| Formula | Space group | System | Method | Result |
|---|---|---|---|---|
| zinc oxide | - | gap: G0W0, wavelength: 589, thickness: 500 | r2SCAN with independent particles and G0W0's gap, at 589 nm | birefringence at 589 nm (if below the direct band gap) 0.008 |
| trigonal Al5Si5C6N4 | P3m1, trigonal | - | PBEsol | direction-averaged CLTE (PBEsol, full QHA, T = 300 K) 2.7 10⁻⁶/K; fraction of the positive thermal expansion canceled by negative-Grüneisen modes at 300 K (PBEsol) 5 % |
| tetragonal CsNa2PS4 | I-42m, tetragonal | - | r²SCAN | magnetic moment 0.0 μB per atom |
| orthorhombic Cs2SrCl4 | Pbam, orthorhombic | - | r2SCAN+rVV10 | ΔHf -2.6 eV atom⁻¹ |
| orthorhombic K2ZnO2 | Ibam, orthorhombic | temperature: 300 | Boltzmann equation in PET-MAD (on a structure that the potential relaxed and DFT didn't) | thermal-conductivity-weighted median phonon mean free path at 300 K from the BTE with a machine-learning interatomic potential 1.8 nm |
| Ca2Ge | Pnma | - | r2SCAN, of the electrons alone, at long wavelengths | real part of the refractive index 3.580; linear birefringence 0.192 |
| monoclinic CsSbO2 | C2/c, monoclinic | - | PBEsol, with the gap widened to HSE06's | optical dielectric constant ε∞ with the gap opened to match HSE06 3.3; static dielectric constant with the band gap corrected to the HSE06 value 10.2 |
| rhombohedral Ca3SbAs | R-3, rhombohedral | - | r2SCAN+rVV10 | magnetic moment 0.0 μB per atom |